DFT results

HSE run on H interstitial near the interfaces of Hf0.5Zr0.5O2 on SiO2 on Si(001), 0.3 Å into the amorphous SiO2 from interface 4, the lower (001) face of Si against SiO2, bonded to 1 O at charge +1, bonded to 1 Si at charge -1 (remark: one site in one model) finished: net spin magnetic moment in charge state +1 = 0.00 μB, H–O bond length, the shortest bond of the H atom, in charge state +1 = 0.969 Å, Q(H) from IAO analysis, charge state +1 = 0.39 e
HSE run on N dangling bond (backed by three Ga) with added H near the interface of SiO2 on the polar faces of GaN, distance from interface 2 1.1 Å, within GaN, (000-1) N-face in contact with SiO2 (remark: one site in one model) finished: net spin magnetic moment in charge state 0 = 0.00 μB
HSE run on substitutional In on the Ge site in a freestanding puckered GeS monolayer (remark: such sites, shapes and spins missed their lab check) finished: overall spin moment when the charge is -1 = 0.0 μB, nearest-neighbor distance of the In atom (to S) in the -1 charge state = 2.84 Å, Bader charge of the In atom in charge state -1 = 0.63 e
HSE run on N on O's site with added F near the interface of amorphous Al2O3 on amorphous InGaZnO4, 0.2 Å into the amorphous InGaZnO4 from interface 1 (remark: one site in one model) finished: net spin magnetic moment in charge state +2 = 2 μB, Hirshfeld spin population of the most spin-polarized atom, N, charge state +2 = 1.10 μB
HSE run on interstitial O near the interface of SiO2 on Si(110), 7.9 Å into the Si from interface 1, bonded to 2 Si at charge 0 (remark: one site in one model) finished: net spin magnetic moment in charge state 0 = 0.00 μB, O–Si bond length, the shortest bond of the O atom, in charge state 0 = 1.615 Å, Q(O) from IAO analysis, charge state 0 = -0.92 e
HSE run on an O vacancy with added 2 F near the interface of amorphous HfO2 on amorphous In2O3, 1.3 Å into the amorphous In2O3 from interface 1 (remark: one site in one model) finished: net spin magnetic moment in charge state 0 = 0.00 μB
HSE run on Ge dangling bond (backed by two O and one Ge) with added H near the interface of GeO2 on Ge(001) (model 2), a-GeO2 side of interface 1, d = 1.2 Å (remark: one site in one model) finished: net spin magnetic moment in charge state 0 = 0.00 μB
HSE run on interstitial H near the interface of SiO2 with Al0.25Ga0.75N of either polarity, 4.8 Å into the Al0.25Ga0.75N from interface 2, the N face, (000-1), of Al0.25Ga0.75N against SiO2, bonded to 1 N at charge +1, bonded to 2 Al + 1 Ga at charge -1 (remark: one site in one model) finished: net spin magnetic moment in charge state +1 = 0.00 μB, H–N bond length, the shortest bond of the H atom, in charge state +1 = 1.009 Å, Q(H) from IAO analysis, charge state +1 = 0.24 e
HSE run on O vacancy near where Al2O3 meets the cation-terminated (001) face of In0.5Ga0.5As, 0.8 Å into the amorphous Al2O3 from interface 2, the lower cation-terminated (001) face of In0.5Ga0.5As against Al2O3, at a site bonded to 1 Al + 1 Ga + 1 In (remark: one site in one model) finished: net spin magnetic moment in charge state -1 = 1 μB, shortest Al–In separation across the vacancy, charge state -1 = 2.86 Å, Hirshfeld spin population of the most spin-polarized atom, In, charge state -1 = 0.26 μB
HSE run on O-vacancy defect near the interface of an amorphous ZrO2 film on amorphous Al2O3, d = 2.0 Å from interface 2 into a-Al2O3, first shell 3 Al / 1 Zr (remark: one site in one model) finished: net spin magnetic moment in charge state +2 = 0.00 μB, shortest Al–Zr separation across the vacancy, charge state +2 = 3.15 Å
rev-vdW-DF2 on r2SCAN+rVV10 geometries run on one He atom on free-standing monolayer h-BN with a single N vacancy, the relaxed defect's two sides differ, and one is called the upper, at the transition state for passing through finished: total spin magnetic moment = 1 μB
HSE run on Bi on Sn's site in free-standing monolayer 1T-SnSe2 (remark: such sites, shapes and spins missed their lab check) finished: overall spin moment when the charge is +2 = 1 μB, nearest-neighbor distance of the Bi atom (to Se) in the +2 charge state = 2.71 Å, Bader charge of the Bi atom in charge state +2 = 1.11 e, overall spin moment when the charge is +1 = 0.0 μB, nearest-neighbor distance of the Bi atom (to Se) in the +1 charge state = 2.73 Å, Bader charge of the Bi atom in charge state +1 = 1.14 e
HSE run on three-coordinated Si bonded to one Ge, one O and one Si near the interface of HfO2/SiO2 on Si0.75Ge0.25(001) biaxially strained to Si, 0.6 Å beneath interface 1 in Si0.75Ge0.25, upper (001) Si0.75Ge0.25–SiO2 interface (remark: one site in one model) finished: net spin magnetic moment in charge state -1 = 0.00 μB, Si–O bond length, the shortest bond of the Si atom, in charge state -1 = 1.74 Å, Q(Si) from IAO analysis, charge state -1 = 0.20 e
HSE run on O vacancy–H complex near the amorphous Al2O3/bixbyite In2O3(001) interface, in bixbyite In2O3, 7.3 Å from interface 1 (remark: one site in one model; the passivant doesn't stay bonded at the defect) finished: net spin magnetic moment in charge state +2 = 1 μB, H–O bond length, the shortest bond of the H atom, in charge state +2 = 0.987 Å, Q(H) from IAO analysis, charge state +2 = 0.37 e, Hirshfeld spin population of the most spin-polarized atom, In, charge state +2 = 0.28 μB
HSE run on an adatom of C on free-standing monolayer 2H-MoSe2 (remark: the same atoms are lower as another defect; such sites, shapes and spins missed their lab check) finished: overall spin moment when the charge is +2 = 0.0 μB, nearest-neighbor distance of the C atom (to Se) in the +2 charge state = 1.94 Å, z(C) − z(outer atomic plane), charge state q = +2 = 0.23 Å, Bader charge of the C atom in charge state +2 = -0.84 e, overall spin moment when the charge is +1 = 1 μB, nearest-neighbor distance of the C atom (to Se) in the +1 charge state = 1.92 Å
HSE run on Ga vacancy near the interface of Al2O3 on GaN(0001), 3.4 Å into the GaN from interface 1 (Ga-face (0001) GaN against Al2O3), site bonded to 4 N (remark: one site in one model) finished: net spin magnetic moment in charge state -2 = 1 μB, d_min(N–N) across the vacancy, q = -2 = 3.45 Å, Hirshfeld spin population of the most spin-polarized atom, N, charge state -2 = 0.74 μB